First-principles data

rev-vdW-DF2 on r2SCAN+rVV10 geometries run on one H atom on freestanding graphene with a di-vacancy (remark: barely checked against measurements; bonds of the sheet break open) finished: relative energy at the most stable site, ½ H2 reference = 0.10 eV, ΔE vs a pristine-sheet adatom (deepest site) = -1.37 eV